Calculated properties

According to r²SCAN, In substituting for Sn in MgCu2SnSe4 in I-42m (1 in 4) has a lattice constant a of 5.779 Å, a lattice constant c of 11.49 Å, a mean distance from the doped site to its 4 nearest neighbours of 2.596 Å and a change in volume per atom of -0.078 %.
According to r2SCAN+rVV10, Y3NiGa3Si2 in P-62m has a density of states within about 0.2 eV of the Fermi level of 0.452 states/eV per atom.